Compound, Theory, Shortest Ir-I distance (centre to ligand) [Å], Longest Ir-I distance (centre to ligand) [Å], Intrinsic atomic orbital charge on the central Ir [e], Bader charge on the central Ir [e]
gaseous IrI4, PBE0-D3(BJ), 2.498, 2.526, 0.45, 0.23